Simulation summary

Task: estimate the r²SCAN result for interstitial Ni (Ni(i)) diffusion in titanium diboride (space group P6/mmm) (remark: not checked against measurements; may not be converged with the cell's size).
Answer: highest saddle-point energy along the Ni diffusion path relative to bulk Ni 7.38 eV